First-principles data

* OH-terminated α-cristobalite SiO2(101) with 4.9 single Si-OH groups per nm², band of the Si-O stretch of O bonded to Si and Y (the higher in wavenumber of 2 such; one mode per cell) at the reacting site before the step Y-O-H* + HfCl4 → Y-O-HfCl3* + HCl (earlier: YCp3 binds at O-H and loses Cp as CpH, then H2O replaces the grafted group's Cp with OH, releasing CpH (twice)), 1.6 nm² cell: rev-vdW-DF2 (remark: not checked against measurements; one OH had gained or lost an atom beforehand, which the equation doesn't show) IR intensity per cell with the field normal to the surface 320 km/mol